Simulation summary

MgCuAsBr, two-dimensional (2D) nanosheet
functional: PBEsol+SOC
remark: doubtful
electron work function: 5.40 eV

ScP2S4I (P4/mmm), at 1.5 GPa
functional: PET-MAD-S 1.6 (machine-learned potential)
volume per atom: 24.0 Å^3/atom